DFT results

## Pb3TiO6 in I4mm
rev-vdW-DF2 results
calculated band-gap energy: 1.28 eV

## tetragonal Th2Rh2In in P4/mbm, No. 127
r²SCAN results
D_calc: 11.41 g/cm3
energy relative to the most stable decomposition products: -14 meV atom⁻¹
cohesive energy Ec: 5.96 eV atom⁻¹
density of states at the Fermi level: 0.56 per eV per atom

## diamond (111) terminated with 2/3 N and 1/3 Cl under −2% strain
PBEsol results
energy change upon grafting: 0.792 eV per site

## tetragonal TiPtH in P4/nmm, No. 129
r²SCAN results
remark: the magnetic order is undecided
max. atomic moment: 0.29 μB
μ_0M_s: 0.18 T
absolute DOS spin polarization at EF: 22 %
energy advantage of parallel spin alignment over the best alternative arrangement: 1.8 meV per magnetic atom

## KMnO4 in I-42m
r²SCAN results
formation energy from the elements: -1.54 eV atom⁻¹
experiment: KMnO4 (Pnma): formation enthalpy -837.2 kJ/mol (298.15 K)

## hexagonal Ba4Al5 in P63/mmc, No. 194, (0001)-oriented surface
r²SCAN results
E_surf: 0.39 J m-2

## monoclinic K2Te2S in Cc, No. 9
r²SCAN+rVV10 results
formation energy from the elements: -0.89 eV atom⁻¹

## rhombohedral Sr2TaSbO6 in R3, No. 146
r²SCAN results
mean atomic volume: 15.8 A^3/atom

## TiN: the TiN(001) surface with 1 N, 1 O and 2 H added, structure 8fda52
r²SCAN results
net change in energy since the start: -0.61 eV

## inverse perovskite Ba3SiO
r²SCAN results
calculated Eg (direct): 0.49 eV

## cubic AgAl5S8 in F-43m, No. 216
HSE06 results
calculated Eg (direct): 2.43 eV

## Ga2In2AsSb3 at −2% strain
golden rule on k·p from HSE with spin-orbit coupling, exact exchange interpolated by composition results
spontaneous radiative recombination coefficient B: 0.767 10⁻¹⁰ cm³/s

## rhombohedral KLa3P2Te2 in R-3m, No. 166, (0001)-oriented surface, alternative termination
r²SCAN+rVV10 results
remark: may be polar
E_surf: 0.92 J m-2

## tetragonal K6Zn2O5 in P42/mnm, No. 136
r²SCAN results
net magnetic moment μ: 0.00 μB/atom

## 1.13-µm-thick Ga2AsP layer doped at 1 × 10¹⁵ cm⁻³
PBE bands matched to HSE06, with golden-rule ionisation and PBE phonon scattering in an energy-diffusion equation results
field at which the hole impact ionization coefficient reaches 10⁴ cm⁻¹: 0.420 MV/cm

## Na3TaI2F6 in P-1, (010) surface
r²SCAN+rVV10 results
E_surf: 0.24 J m-2

## monoclinic Ce4B3C4 in P2/m, No. 10
r²SCAN+rVV10 results
max. atomic moment: 0.44 μB
μ_0M_s: 0.00 T
absolute DOS spin polarization at EF: 0.0 %
energy advantage of parallel spin alignment over the best alternative arrangement: -13 meV per magnetic atom

## ThAsSe in P4/nmm
r²SCAN+rVV10 results
D_calc: 8.86 g/cm3
energy relative to the most stable decomposition products: 7 meV atom⁻¹
cohesive energy Ec: 5.72 eV atom⁻¹
density of states at the Fermi level: 0.33 per eV per atom

## B solute in (001)-oriented Si (+3% strain) in contact with As at Δμ = −0.08 eV
r²SCAN results
potential at the clearing threshold: -0.908 eV
average surface stress f: 2.01 N/m
absolute chemical potential offset from the nearest phase boundary: 0.77 eV
energy change upon segregation ΔE_seg: 0.102 eV

## epsilon-FeSi in P213, No. 198
r²SCAN results
formation energy from the elements: -0.28 eV atom⁻¹
experiment: formation enthalpy -80.33 kJ/mol (298 K)

## hexagonal Y2O2S in P-3m1, No. 164, O vacancy
the study of a defect in DD-RSH-CAM (on r²SCAN's structures) results
DD-RSH-CAM acceptor ionisation energy of the defect, measured from the valence band edge: 4.44 eV
DD-RSH-CAM depth of the defect's deepest level from the nearer band edge: 2.35 eV
EC − ED of the anion vacancy (DD-RSH-CAM): 1.57 eV

## orthorhombic CuAsSe2 in Pnma, No. 62
HSE06 results
calculated band-gap energy: 0.92 eV

## Na2ZnSi2O6 in Fdd2
r²SCAN results
calculated band-gap energy: 4.61 eV

## Cs2Lu6In9 in Cmmm
PBE results
net magnetic moment μ: 0.00 μB/atom

## AgGaTe2 in I-42d
r²SCAN+rVV10 results
formation energy from the elements: -0.30 eV atom⁻¹
experiment: formation enthalpy -140.2 kJ/mol

## hexagonal NiRhSi in P-62m, No. 189
r²SCAN results
mean atomic volume: 12.0 A^3/atom

## MgZn2-type ScTc2, (10-10)-oriented surface
PBE results
work function φ: 3.67 eV

## monoclinic SnBr4 in P21/c, No. 14
r²SCAN+rVV10 results
formation energy from the elements: -0.74 eV atom⁻¹
experiment: formation enthalpy -377.4 kJ/mol (298 K)

## orthorhombic GaAlO3 in Pna21, No. 33
r²SCAN results
hydrogenic donor ionization energy ED: 38.50 meV
donor Bohr radius: 14.7 Å
total (electronic + ionic) dielectric constant ε0 for screening of a point charge: 12.6

## Rh3TiTe6 in C2/m
r²SCAN+rVV10 results
remark: the magnetic order is undecided
max. atomic moment: 0.88 μB
μ_0M_s: 0.07 T
absolute DOS spin polarization at EF: 53 %
energy advantage of parallel spin alignment over the best alternative arrangement: 1 meV per magnetic atom

## monoclinic TiTaS4 in Cm, No. 8
r²SCAN+rVV10 results
mean atomic volume: 19.6 A^3/atom

## K2Ta3Se6 in P-62m
PBE results
mean atomic volume: 24.7 A^3/atom